Simulation summary

compound & space group & method & remark & result \\
\hline
YRuSi & P4/nmm & DFT-LDA & without LO-TO splitting & top zone-centre optical mode 358 cm⁻¹ \\
Ti3NbPdPt & I4/mmm & PET-OMAD-S (machine-learned potential) & - & E_f -0.53 eV/atom \\
Sr4SnPbO8 & C2/m & SevenNet-0 (machine-learned potential) & - & volume 16.1 A^3/atom \\
Ta2Mn3Si & R-3m & HSE06 hybrid DFT & doubtful & volume 15.2 A^3/atom \\